Computed values

We ran ωB97M-V//r²SCAN+rVV10 on (3-aminopropyl)triethoxysilane adsorbed on methyl-terminated amorphous SiO2 with residual OH (2.8 Si-CH3 and 1.4 OH per nm²), a model of SiOCH (1.45 nm² cell) (remark: not checked against measurements; one patch of a glass that a learned potential made; the slab may have a lower form) and found that its non-dissociative adsorption energy (negative if bound) is -1.49 eV.